Relaxed structures from a DFT study of TiO2 (I41/amd); anatase structure, in shear on (011) along [100]

They can include metastable forms, forms that only their symmetry keeps from distorting, and reference structures, such as a clean host or a free molecule. Many lattices were held, and may come from another functional.

The crystal (TiO2), relaxed in r2SCAN with its shear strain held at 1.4% and its other strains free:
{"group": "P-1", "cell": {"a": 3.777, "b": 3.777, "c": 5.468, "alpha": 109.94, "beta": 109.62, "gamma": 90.73}, "sites": [["O", "2i", 0.1688, 0.9178, 0.8356], ["O", "2i", 0.4157, 0.6678, 0.3356], ["Ti", "2i", 0.3736, 0.125, 0.25]]}

The crystal (TiO2), relaxed in r2SCAN with its shear strain held at 3.5% and its other strains free:
{"group": "P-1", "cell": {"a": 3.776, "b": 3.778, "c": 5.442, "alpha": 109.66, "beta": 108.79, "gamma": 91.8}, "sites": [["O", "2i", 0.1707, 0.9183, 0.8359], ["O", "2i", 0.4122, 0.6677, 0.3359], ["Ti", "2i", 0.3703, 0.1249, 0.2501]]}

The crystal (TiO2), relaxed in r2SCAN with its shear strain held at 7% and its other strains free:
{"group": "P-1", "cell": {"a": 3.774, "b": 3.779, "c": 5.402, "alpha": 109.18, "beta": 107.42, "gamma": 93.6}, "sites": [["O", "2i", 0.1738, 0.9198, 0.8368], ["O", "2i", 0.4067, 0.6674, 0.3368], ["Ti", "2i", 0.3654, 0.1246, 0.2504]]}

The crystal (TiO2), relaxed in r2SCAN with its shear strain held at 10.5% and its other strains free:
{"group": "P-1", "cell": {"a": 3.77, "b": 3.78, "c": 5.371, "alpha": 108.71, "beta": 106.01, "gamma": 95.41}, "sites": [["O", "2i", 0.1774, 0.9225, 0.8384], ["O", "2i", 0.4009, 0.6669, 0.3385], ["Ti", "2i", 0.3611, 0.1243, 0.2508]]}

The crystal (TiO2), relaxed in r2SCAN with its shear strain held at 14% and its other strains free:
{"group": "P-1", "cell": {"a": 3.761, "b": 3.773, "c": 5.355, "alpha": 108.33, "beta": 104.42, "gamma": 97.18}, "sites": [["O", "2i", 0.1842, 0.935, 0.8419], ["O", "2i", 0.3872, 0.6648, 0.3426], ["Ti", "2i", 0.3549, 0.1217, 0.2512]]}

The crystal (TiO2), relaxed in r2SCAN with its shear strain held at 17.5% and its other strains free:
{"group": "P-1", "cell": {"a": 3.579, "b": 3.601, "c": 5.465, "alpha": 72.24, "beta": 73.28, "gamma": 81.11}, "sites": [["O", "2i", 0.2284, 0.8061, 0.6193], ["O", "2i", 0.3044, 0.7271, 0.1182], ["Ti", "2i", 0.3358, 0.1613, 0.2487]]}

The crystal (TiO2), relaxed in r2SCAN with its shear strain held at 12.25% and its other strains free:
{"group": "P-1", "cell": {"a": 3.766, "b": 3.777, "c": 5.361, "alpha": 108.51, "beta": 105.23, "gamma": 96.29}, "sites": [["O", "2i", 0.1805, 0.9277, 0.84], ["O", "2i", 0.3949, 0.6661, 0.3403], ["Ti", "2i", 0.358, 0.1232, 0.2511]]}

The crystal (TiO2), relaxed in r2SCAN with its shear strain held at 15.75% and its other strains free:
{"group": "P-1", "cell": {"a": 3.582, "b": 3.596, "c": 5.449, "alpha": 72.92, "beta": 73.81, "gamma": 82.32}, "sites": [["O", "2i", 0.2257, 0.8089, 0.6198], ["O", "2i", 0.3072, 0.7245, 0.1189], ["Ti", "2i", 0.3365, 0.1607, 0.2491]]}

The crystal (TiO2), relaxed in r2SCAN with its shear strain held at 14.87% and its other strains free:
{"group": "P-1", "cell": {"a": 3.757, "b": 3.764, "c": 5.362, "alpha": 108.31, "beta": 103.95, "gamma": 97.62}, "sites": [["O", "2i", 0.1878, 0.9451, 0.8442], ["O", "2i", 0.3786, 0.6635, 0.3451], ["Ti", "2i", 0.3521, 0.1179, 0.2512]]}

The crystal (TiO2), relaxed in r2SCAN with its shear strain held at 15.31% and its other strains free:
{"group": "P-1", "cell": {"a": 3.75, "b": 3.752, "c": 5.375, "alpha": 103.6, "beta": 108.38, "gamma": 97.83}, "sites": [["O", "2i", 0.1622, 0.8694, 0.8481], ["O", "2i", 0.4569, 0.6918, 0.347], ["Ti", "2i", 0.3855, 0.1505, 0.2491]]}

The crystal (TiO2), relaxed in PBEsol with its shear strain held at 1.4% and its other strains free:
{"group": "P-1", "cell": {"a": 3.77, "b": 3.77, "c": 5.452, "alpha": 109.96, "beta": 109.63, "gamma": 90.72}, "sites": [["O", "2i", 0.1685, 0.9175, 0.835], ["O", "2i", 0.4151, 0.6675, 0.335], ["Ti", "2i", 0.3735, 0.125, 0.25]]}

The crystal (TiO2), relaxed in PBEsol with its shear strain held at 3.5% and its other strains free:
{"group": "P-1", "cell": {"a": 3.769, "b": 3.77, "c": 5.427, "alpha": 109.68, "beta": 108.81, "gamma": 91.8}, "sites": [["O", "2i", 0.1704, 0.9182, 0.8353], ["O", "2i", 0.4115, 0.6674, 0.3353], ["Ti", "2i", 0.3702, 0.1249, 0.2501]]}

The crystal (TiO2), relaxed in PBEsol with its shear strain held at 7% and its other strains free:
{"group": "P-1", "cell": {"a": 3.767, "b": 3.771, "c": 5.387, "alpha": 109.2, "beta": 107.42, "gamma": 93.59}, "sites": [["O", "2i", 0.1737, 0.9199, 0.8363], ["O", "2i", 0.4056, 0.6671, 0.3363], ["Ti", "2i", 0.3648, 0.1245, 0.2504]]}

The crystal (TiO2), relaxed in PBEsol with its shear strain held at 10.5% and its other strains free:
{"group": "P-1", "cell": {"a": 3.761, "b": 3.769, "c": 5.36, "alpha": 108.74, "beta": 105.95, "gamma": 95.38}, "sites": [["O", "2i", 0.1782, 0.9256, 0.8384], ["O", "2i", 0.3971, 0.6663, 0.3387], ["Ti", "2i", 0.36, 0.1236, 0.2508]]}

The crystal (TiO2), relaxed in PBEsol with its shear strain held at 14% and its other strains free:
{"group": "P-1", "cell": {"a": 3.739, "b": 3.748, "c": 5.365, "alpha": 104.05, "beta": 108.62, "gamma": 97.09}, "sites": [["O", "2i", 0.1623, 0.8692, 0.8472], ["O", "2i", 0.4573, 0.6908, 0.3459], ["Ti", "2i", 0.3845, 0.1513, 0.2494]]}

The crystal (TiO2), relaxed in PBEsol with its shear strain held at 12.25% and its other strains free:
{"group": "P-1", "cell": {"a": 3.757, "b": 3.763, "c": 5.354, "alpha": 108.61, "beta": 105.12, "gamma": 96.25}, "sites": [["O", "2i", 0.1822, 0.9338, 0.8405], ["O", "2i", 0.3887, 0.665, 0.341], ["Ti", "2i", 0.3561, 0.1214, 0.2509]]}

The crystal (TiO2), relaxed in PBEsol with its shear strain held at 17.5% and its other strains free:
{"group": "P-1", "cell": {"a": 3.568, "b": 3.59, "c": 5.444, "alpha": 72.25, "beta": 73.27, "gamma": 81.1}, "sites": [["O", "2i", 0.2292, 0.8038, 0.6183], ["O", "2i", 0.302, 0.7279, 0.1173], ["Ti", "2i", 0.3351, 0.1621, 0.2488]]}

The crystal (TiO2), relaxed in PBEsol with its shear strain held at 13.13% and its other strains free:
{"group": "P-1", "cell": {"a": 3.755, "b": 3.757, "c": 5.355, "alpha": 108.57, "beta": 104.67, "gamma": 96.69}, "sites": [["O", "2i", 0.1851, 0.9414, 0.8422], ["O", "2i", 0.382, 0.6639, 0.3429], ["Ti", "2i", 0.3535, 0.1189, 0.2509]]}

The crystal (TiO2), relaxed in RPBE with its shear strain held at 1.4% and its other strains free:
{"group": "P-1", "cell": {"a": 3.822, "b": 3.823, "c": 5.578, "alpha": 109.77, "beta": 109.46, "gamma": 90.73}, "sites": [["O", "2i", 0.1702, 0.9192, 0.8385], ["O", "2i", 0.4171, 0.6692, 0.3385], ["Ti", "2i", 0.374, 0.125, 0.25]]}

The crystal (TiO2), relaxed in RPBE with its shear strain held at 3.5% and its other strains free:
{"group": "P-1", "cell": {"a": 3.822, "b": 3.823, "c": 5.553, "alpha": 109.48, "beta": 108.66, "gamma": 91.82}, "sites": [["O", "2i", 0.172, 0.9195, 0.8388], ["O", "2i", 0.4136, 0.6692, 0.3388], ["Ti", "2i", 0.3722, 0.1249, 0.2501]]}

The crystal (TiO2), relaxed in RPBE with its shear strain held at 7% and its other strains free:
{"group": "P-1", "cell": {"a": 3.819, "b": 3.825, "c": 5.515, "alpha": 109.01, "beta": 107.3, "gamma": 93.63}, "sites": [["O", "2i", 0.1752, 0.9205, 0.8397], ["O", "2i", 0.4079, 0.6689, 0.3397], ["Ti", "2i", 0.3691, 0.1244, 0.2504]]}

The crystal (TiO2), relaxed in RPBE with its shear strain held at 10.5% and its other strains free:
{"group": "P-1", "cell": {"a": 3.813, "b": 3.826, "c": 5.486, "alpha": 108.53, "beta": 105.89, "gamma": 95.45}, "sites": [["O", "2i", 0.1786, 0.9228, 0.8414], ["O", "2i", 0.4018, 0.6684, 0.3415], ["Ti", "2i", 0.3659, 0.1235, 0.251]]}

The crystal (TiO2), relaxed in RPBE with its shear strain held at 14% and its other strains free:
{"group": "P-1", "cell": {"a": 3.809, "b": 3.824, "c": 5.474, "alpha": 108.09, "beta": 104.44, "gamma": 97.27}, "sites": [["O", "2i", 0.1837, 0.9285, 0.8445], ["O", "2i", 0.3907, 0.6671, 0.3444], ["Ti", "2i", 0.3676, 0.1141, 0.2513]]}

The crystal (TiO2), relaxed in RPBE with its shear strain held at 17.5% and its other strains free:
{"group": "P-1", "cell": {"a": 3.796, "b": 3.83, "c": 5.468, "alpha": 107.53, "beta": 102.95, "gamma": 99.1}, "sites": [["O", "2i", 0.1886, 0.9348, 0.8479], ["O", "2i", 0.3783, 0.6662, 0.349], ["Ti", "2i", 0.369, 0.1062, 0.253]]}

The crystal (TiO2), relaxed in RPBE with its shear strain held at 21% and its other strains free:
{"group": "P-1", "cell": {"a": 3.66, "b": 3.738, "c": 5.572, "alpha": 108.61, "beta": 101.34, "gamma": 101.62}, "sites": [["O", "2i", 0.2245, 0.0572, 0.8745], ["O", "2i", 0.3166, 0.6524, 0.3758], ["Ti", "2i", 0.3422, 0.0885, 0.2532]]}

The crystal (TiO2), relaxed in RPBE with its shear strain held at 19.25% and its other strains free:
{"group": "P-1", "cell": {"a": 3.694, "b": 3.727, "c": 5.564, "alpha": 108.72, "beta": 101.6, "gamma": 100.36}, "sites": [["O", "2i", 0.2189, 0.0419, 0.8706], ["O", "2i", 0.3232, 0.6549, 0.3725], ["Ti", "2i", 0.3412, 0.0934, 0.2521]]}

The crystal (TiO2), relaxed in RPBE with its shear strain held at 18.37% and its other strains free:
{"group": "P-1", "cell": {"a": 3.72, "b": 3.733, "c": 5.557, "alpha": 108.56, "beta": 101.93, "gamma": 99.78}, "sites": [["O", "2i", 0.2138, 0.0264, 0.8664], ["O", "2i", 0.3308, 0.6565, 0.3683], ["Ti", "2i", 0.3407, 0.0974, 0.2514]]}

The crystal (TiO2), relaxed in RPBE with its shear strain held at 17.94% and its other strains free:
{"group": "P-1", "cell": {"a": 3.736, "b": 3.747, "c": 5.543, "alpha": 108.49, "beta": 102.18, "gamma": 99.49}, "sites": [["O", "2i", 0.2101, 0.0149, 0.8634], ["O", "2i", 0.3368, 0.6576, 0.3653], ["Ti", "2i", 0.3423, 0.0988, 0.2515]]}

The crystal (TiO2), relaxed in RPBE with its shear strain held at 17.5% and its other strains free:
{"group": "P-1", "cell": {"a": 3.766, "b": 3.77, "c": 5.504, "alpha": 102.56, "beta": 108.1, "gamma": 99.17}, "sites": [["O", "2i", 0.1599, 0.8476, 0.8596], ["O", "2i", 0.4917, 0.7035, 0.3576], ["Ti", "2i", 0.3964, 0.1563, 0.2489]]}

The crystal (TiO2), relaxed in RPBE with its shear strain held at 15.75% and its other strains free:
{"group": "P-1", "cell": {"a": 3.799, "b": 3.838, "c": 5.466, "alpha": 107.77, "beta": 103.74, "gamma": 98.18}, "sites": [["O", "2i", 0.1845, 0.9256, 0.8452], ["O", "2i", 0.3878, 0.6679, 0.3461], ["Ti", "2i", 0.3711, 0.1092, 0.2529]]}

The crystal (TiO2), relaxed in RPBE with its shear strain held at 16.63% and its other strains free:
{"group": "P-1", "cell": {"a": 3.798, "b": 3.839, "c": 5.463, "alpha": 107.62, "beta": 103.38, "gamma": 98.65}, "sites": [["O", "2i", 0.1856, 0.9268, 0.8461], ["O", "2i", 0.3854, 0.6677, 0.3471], ["Ti", "2i", 0.3711, 0.1083, 0.2532]]}

The crystal (TiO2), relaxed in RPBE with its shear strain held at 17.06% and its other strains free:
{"group": "P-1", "cell": {"a": 3.795, "b": 3.837, "c": 5.465, "alpha": 107.61, "beta": 103.19, "gamma": 98.88}, "sites": [["O", "2i", 0.187, 0.9312, 0.8468], ["O", "2i", 0.382, 0.667, 0.348], ["Ti", "2i", 0.3696, 0.1067, 0.2533]]}
